Relaxed structures from a DFT study of the reaction O-SiH2(NEt2)* + OH → O-SiH2(OH)* + NEt2 (ligand's substitution by a radical; following O-H* + SiH2(NEt2)2 → O-SiH2(NEt2)* + HNEt2; the grafted Si is bonded to one O of the surface) on α-cristobalite SiO2(101) with 4.9 single silanols per nm²

They can include metastable forms and reference structures, such as a clean host or a free molecule. Learned potentials proposed many of the starting structures, and made any amorphous part.

A slab (H18O65Si33), relaxed in r2SCAN+rVV10 with the first 40 atoms held:
116
Lattice="12.8567 0 0 -2.0524 12.6918 0 0 0 25" pbc="T T F"
H 7.08 2.814 6
H 3.353 5.987 6
H -0.375 9.16 6
H 8.755 12.333 6
H 1.73 0.184 6.474
H 10.859 3.357 6.474
H 7.132 6.53 6.474
H 3.405 9.703 6.474
O 5.86 1.102 7.332
O 2.133 4.275 7.332
O 11.262 7.448 7.332
O 7.535 10.621 7.332
Si 6.589 2.542 7.355
Si 2.862 5.715 7.355
Si -0.866 8.888 7.355
Si 8.264 12.061 7.355
Si 2.254 0.294 7.843
O 9.266 0.518 7.774
Si 11.383 3.467 7.843
O 5.539 3.691 7.774
Si 7.656 6.64 7.843
O 1.812 6.864 7.774
Si 3.929 9.813 7.843
O 10.942 10.037 7.774
O 0 2.816 7.898
O 9.129 5.989 7.898
O 5.402 9.162 7.898
O 1.675 12.335 7.898
Si 5.232 0.017 8.345
O 2.383 1.84 8.29
Si 1.505 3.19 8.345
O 11.512 5.013 8.29
Si 10.634 6.363 8.345
O 7.785 8.186 8.29
Si 6.907 9.536 8.345
O 4.058 11.358 8.29
O 7.806 2.577 8.414
O 4.078 5.75 8.414
O 0.351 8.923 8.414
O 9.48 12.096 8.414
Si 9.109 1.722 8.847
O 10.408 2.679 8.862
Si 5.378 4.892 8.854
O 6.678 5.85 8.864
Si 1.648 8.065 8.851
O 2.954 9.017 8.866
Si 10.777 11.237 8.853
O -0.774 12.189 8.865
O 5.263 0.624 9.841
O 1.54 3.836 9.821
O 10.671 7.016 9.817
O 6.898 10.163 9.835
O 8.943 1.148 10.344
O 1.438 7.487 10.346
O 10.545 10.672 10.347
O 5.194 4.312 10.352
O 0.138 2.128 11.227
O 9.178 5.367 11.201
Si 4.611 0.386 11.296
Si 0.885 3.565 11.264
Si 9.989 6.767 11.251
O 5.465 8.542 11.325
Si 6.268 9.952 11.303
O 1.756 11.673 11.295
O 3.599 1.606 11.612
O -0.161 4.748 11.604
O 8.983 7.978 11.59
O 5.279 11.174 11.669
Si 9.442 1.399 11.863
Si 5.678 4.517 11.885
Si 1.915 7.668 11.881
Si 11.067 10.845 11.871
O -0.322 10.201 12.015
O 10.902 0.767 12.121
O 7.155 3.915 12.125
O 3.389 7.045 12.091
O 9.571 2.97 12.211
Si 8.698 4.32 12.347
O 5.786 6.087 12.255
O 2.045 9.223 12.296
O -1.648 12.403 12.277
O 5.765 0.416 12.432
Si 12.455 1.106 12.372
O 2.049 3.602 12.387
O 11.145 6.748 12.383
Si 4.921 7.441 12.382
O 7.452 9.962 12.401
Si 1.199 10.602 12.382
Si -0.398 5.875 12.744
O 8.372 0.671 12.819
Si 3.364 2.732 12.752
O 4.636 3.73 12.84
O 0.876 6.869 12.83
Si 8.758 9.081 12.758
O 10.039 10.065 12.848
Si 5.085 12.327 12.794
O -0.176 1.807 13.828
O 8.923 5.008 13.808
O 5.029 8.043 13.901
O 1.351 11.252 13.858
H 0.725 1.759 14.177
O 3.008 2.016 14.171
H 9.826 4.959 14.154
O -0.755 5.155 14.16
O 8.407 8.339 14.162
H 3.4 1.153 14.346
H -0.403 4.27 14.307
H 8.737 7.442 14.286
H 5.923 8.15 14.254
O 4.991 11.688 14.258
H 1.897 10.72 14.472
H 3.628 9.089 14.806
O 3.283 9.871 15.269
Si 4.448 10.98 15.611
H 5.602 10.33 16.266
H 3.789 11.985 16.466

A slab (H18O65Si33), relaxed in r2SCAN+rVV10 with the first 40 atoms held:
116
Lattice="12.8567 0 0 -2.0524 12.6918 0 0 0 25" pbc="T T F"
H 7.08 2.814 6
H 3.353 5.987 6
H -0.375 9.16 6
H 8.755 12.333 6
H 1.73 0.184 6.474
H 10.859 3.357 6.474
H 7.132 6.53 6.474
H 3.405 9.703 6.474
O 5.86 1.102 7.332
O 2.133 4.275 7.332
O 11.262 7.448 7.332
O 7.535 10.621 7.332
Si 6.589 2.542 7.355
Si 2.862 5.715 7.355
Si -0.866 8.888 7.355
Si 8.264 12.061 7.355
Si 2.254 0.294 7.843
O 9.266 0.518 7.774
Si 11.383 3.467 7.843
O 5.539 3.691 7.774
Si 7.656 6.64 7.843
O 1.812 6.864 7.774
Si 3.929 9.813 7.843
O 10.942 10.037 7.774
O 0 2.816 7.898
O 9.129 5.989 7.898
O 5.402 9.162 7.898
O 1.675 12.335 7.898
Si 5.232 0.017 8.345
O 2.383 1.84 8.29
Si 1.505 3.19 8.345
O 11.512 5.013 8.29
Si 10.634 6.363 8.345
O 7.785 8.186 8.29
Si 6.907 9.536 8.345
O 4.058 11.358 8.29
O 7.806 2.577 8.414
O 4.078 5.75 8.414
O 0.351 8.923 8.414
O 9.48 12.096 8.414
Si 10.775 11.238 8.845
Si 9.11 1.721 8.851
O 10.409 2.678 8.862
Si 5.378 4.891 8.854
O 6.679 5.85 8.862
Si 1.649 8.062 8.851
O 2.949 9.023 8.867
O -0.771 12.184 8.869
O 5.208 0.613 9.843
O 1.559 3.849 9.814
O 10.692 7.024 9.812
O 6.899 10.177 9.832
O 5.211 4.302 10.349
O 1.454 7.468 10.341
O 10.518 10.666 10.332
O 8.963 1.155 10.357
O 0.249 2.1 11.23
O 9.246 5.34 11.188
Si 0.938 3.564 11.268
Si 10.033 6.751 11.251
O 5.497 8.554 11.329
Si 6.306 9.954 11.318
Si 4.665 0.451 11.351
O 1.858 11.718 11.529
O -0.147 4.712 11.614
O 9.013 7.946 11.604
O 3.644 1.648 11.696
O 5.327 11.171 11.732
Si 11.091 10.815 11.833
Si 9.517 1.389 11.864
Si 5.733 4.535 11.868
Si 1.967 7.626 11.867
O -0.292 10.15 11.888
O 10.99 0.772 12.077
O 7.205 3.908 12.09
O 3.446 7.02 12.053
O 9.623 2.957 12.231
O 5.865 6.107 12.202
Si 8.744 4.306 12.336
O 2.068 9.188 12.282
O -1.584 12.36 12.265
O 5.921 0.56 12.355
Si 12.543 1.08 12.362
O 2.098 3.651 12.387
O 11.198 6.744 12.373
Si 4.97 7.441 12.388
O 7.518 9.957 12.388
Si 1.193 10.533 12.383
Si -0.359 5.856 12.742
Si 3.414 2.808 12.814
O 0.931 6.831 12.825
Si 8.806 9.059 12.762
O 10.105 10.028 12.845
Si 5.15 12.37 12.803
O 8.506 0.626 12.859
O 4.7 3.787 12.86
O -0.092 1.757 13.827
O 8.951 5.015 13.793
O 5.051 8.002 13.902
O 1.141 11.039 13.949
H 0.816 1.753 14.165
H 9.847 4.961 14.153
O -0.726 5.163 14.17
O 8.487 8.335 14.18
O 3.045 2.183 14.258
H 8.709 7.4 14.255
H 5.918 8.217 14.261
O 4.874 11.8 14.286
H -0.342 4.298 14.352
H 0.708 10.44 14.564
H 3.69 1.598 14.704
H 2.04 12.211 14.829
O 4.654 0.192 15.269
Si 4.122 12.371 15.625
H 6.879 0.862 16.157
H 4.09 11.25 16.587

A slab (H18O65Si33), relaxed in r2SCAN+rVV10 with the first 40 atoms held:
116
Lattice="12.8567 0 0 -2.0524 12.6918 0 0 0 25" pbc="T T F"
H 7.08 2.814 6
H 3.353 5.987 6
H -0.375 9.16 6
H 8.755 12.333 6
H 1.73 0.184 6.474
H 10.859 3.357 6.474
H 7.132 6.53 6.474
H 3.405 9.703 6.474
O 5.86 1.102 7.332
O 2.133 4.275 7.332
O 11.262 7.448 7.332
O 7.535 10.621 7.332
Si 6.589 2.542 7.355
Si 2.862 5.715 7.355
Si -0.866 8.888 7.355
Si 8.264 12.061 7.355
Si 2.254 0.294 7.843
O 9.266 0.518 7.774
Si 11.383 3.467 7.843
O 5.539 3.691 7.774
Si 7.656 6.64 7.843
O 1.812 6.864 7.774
Si 3.929 9.813 7.843
O 10.942 10.037 7.774
O 0 2.816 7.898
O 9.129 5.989 7.898
O 5.402 9.162 7.898
O 1.675 12.335 7.898
Si 5.232 0.017 8.345
O 2.383 1.84 8.29
Si 1.505 3.19 8.345
O 11.512 5.013 8.29
Si 10.634 6.363 8.345
O 7.785 8.186 8.29
Si 6.907 9.536 8.345
O 4.058 11.358 8.29
O 7.806 2.577 8.414
O 4.078 5.75 8.414
O 0.351 8.923 8.414
O 9.48 12.096 8.414
Si 10.772 11.24 8.842
Si 9.11 1.72 8.851
O 10.41 2.678 8.862
Si 5.378 4.891 8.854
O 6.679 5.849 8.863
Si 1.65 8.065 8.857
O 2.952 9.022 8.865
O -0.771 12.182 8.87
O 5.241 0.629 9.836
O 1.553 3.823 9.828
O 10.688 7.017 9.814
O 6.904 10.167 9.835
O 5.204 4.296 10.346
O 10.474 10.682 10.326
O 8.966 1.141 10.352
O 1.458 7.506 10.362
O 0.257 2.041 11.24
O 9.275 5.287 11.176
Si 4.669 0.376 11.32
Si 0.945 3.51 11.284
Si 10.04 6.71 11.253
O 5.548 8.49 11.323
Si 6.323 9.909 11.32
O 1.884 11.62 11.367
O 9.001 7.883 11.624
O 3.62 1.542 11.696
O -0.135 4.651 11.655
O 5.323 11.103 11.745
O -0.3 10.133 11.79
Si 11.077 10.776 11.815
Si 9.511 1.351 11.864
Si 5.73 4.488 11.869
Si 1.964 7.636 11.898
O 10.984 0.723 12.078
O 7.212 3.878 12.065
O 3.448 7.038 12.06
O 9.624 2.913 12.25
Si 8.751 4.269 12.329
O 5.835 6.049 12.252
Si 1.168 10.532 12.323
O -1.586 12.307 12.323
O 5.887 0.458 12.373
Si 12.533 1.036 12.376
O 2.111 3.564 12.402
O 11.212 6.706 12.366
Si 4.981 7.414 12.401
O 2.039 9.186 12.374
O 7.54 9.928 12.384
O 8.487 0.583 12.839
Si 3.427 2.712 12.81
O 4.717 3.683 12.839
Si -0.349 5.822 12.757
O 0.943 6.789 12.825
Si 8.811 9.012 12.769
O 10.124 9.964 12.833
Si 5.146 12.305 12.811
O -0.115 1.718 13.84
O 8.944 4.989 13.781
O 1.027 11.149 13.844
O 5.071 8.005 13.903
H 0.207 11.636 13.984
H 0.795 1.766 14.168
H 9.836 4.936 14.153
O -0.732 5.157 14.194
O 8.48 8.31 14.194
O 3.075 2.075 14.257
H 8.711 7.379 14.29
H 5.94 8.205 14.266
O 4.911 11.74 14.302
H -0.339 4.303 14.405
H 3.73 1.504 14.706
H 2.097 12.084 14.872
O 4.69 0.071 15.325
Si 4.175 12.284 15.661
H 6.911 0.792 16.182
H 4.189 11.161 16.617

A slab (H18O65Si33), relaxed in r2SCAN+rVV10 with the first 40 atoms held:
116
Lattice="12.8567 0 0 -2.0524 12.6918 0 0 0 25" pbc="T T F"
H 7.08 2.814 6
H 3.353 5.987 6
H -0.375 9.16 6
H 8.755 12.333 6
H 1.73 0.184 6.474
H 10.859 3.357 6.474
H 7.132 6.53 6.474
H 3.405 9.703 6.474
O 5.86 1.102 7.332
O 2.133 4.275 7.332
O 11.262 7.448 7.332
O 7.535 10.621 7.332
Si 6.589 2.542 7.355
Si 2.862 5.715 7.355
Si -0.866 8.888 7.355
Si 8.264 12.061 7.355
Si 2.254 0.294 7.843
O 9.266 0.518 7.774
Si 11.383 3.467 7.843
O 5.539 3.691 7.774
Si 7.656 6.64 7.843
O 1.812 6.864 7.774
Si 3.929 9.813 7.843
O 10.942 10.037 7.774
O 0 2.816 7.898
O 9.129 5.989 7.898
O 5.402 9.162 7.898
O 1.675 12.335 7.898
Si 5.232 0.017 8.345
O 2.383 1.84 8.29
Si 1.505 3.19 8.345
O 11.512 5.013 8.29
Si 10.634 6.363 8.345
O 7.785 8.186 8.29
Si 6.907 9.536 8.345
O 4.058 11.358 8.29
O 7.806 2.577 8.414
O 4.078 5.75 8.414
O 0.351 8.923 8.414
O 9.48 12.096 8.414
Si 9.104 1.721 8.844
Si 10.775 11.238 8.85
O 10.411 2.67 8.865
Si 5.38 4.892 8.851
O 6.68 5.85 8.863
Si 1.65 8.066 8.856
O 2.953 9.02 8.864
O -0.775 12.189 8.867
O 5.266 0.646 9.826
O 1.548 3.791 9.846
O 10.684 7.014 9.817
O 6.905 10.173 9.831
O 8.886 1.145 10.334
O 5.21 4.301 10.344
O 10.533 10.67 10.342
O 1.457 7.51 10.362
O 9.283 5.293 11.196
Si 4.626 0.384 11.278
O 0.15 2.118 11.313
Si 0.935 3.535 11.314
Si 10.034 6.724 11.258
O 5.517 8.508 11.3
Si 6.296 9.925 11.306
O 1.794 11.656 11.26
O 3.594 1.583 11.611
O 8.991 7.898 11.619
O -0.086 4.736 11.659
O 5.291 11.122 11.707
Si 9.43 1.335 11.843
Si 5.733 4.513 11.864
Si 1.966 7.68 11.893
Si 11.075 10.809 11.859
O 10.887 0.654 11.992
O -0.3 10.188 11.955
O 7.209 3.898 12.08
O 3.437 7.052 12.076
O 9.602 2.892 12.238
O 5.834 6.075 12.237
Si 8.755 4.265 12.339
O 2.07 9.236 12.33
Si 1.21 10.601 12.343
O -1.662 12.359 12.318
O 5.798 0.426 12.386
Si 12.407 1.045 12.359
O 2.096 3.535 12.444
O 11.2 6.738 12.379
Si 4.972 7.434 12.392
O 7.5 9.933 12.385
O 8.4 0.599 12.837
Si 3.454 2.71 12.767
O 4.703 3.722 12.827
Si -0.339 5.888 12.768
O 0.932 6.882 12.849
Si 8.783 9.029 12.761
O 10.08 9.996 12.841
Si 5.076 12.293 12.803
O 12.551 1.756 13.824
O 8.965 4.964 13.797
O 1.26 11.34 13.795
O 5.084 8.029 13.892
O 3.396 1.979 14.228
H 9.864 4.929 14.151
O -0.706 5.205 14.201
H 5.963 8.22 14.239
O 8.444 8.323 14.185
H 2.863 1.176 14.263
H 8.707 7.402 14.295
O 4.855 11.674 14.27
H -0.23 4.402 14.436
H 1.763 10.939 14.511
H 12.248 1.258 14.587
H 4.977 1.317 15.12
O 5.715 0.994 15.659
Si 4.151 12.143 15.674
H 3.016 11.202 15.902
H 5.138 12.014 16.758
